wurtzite ZnO (space group P63mc), Ag on Zn's site next to N on O's site, charge 0, C1 symmetry by RPBE at r2SCAN's lattice => mean bond length d_N–Zn from the defect N to its 3 nearest Zn atoms (72-atom host supercell, 1×1×1 k-mesh) 1.942 Å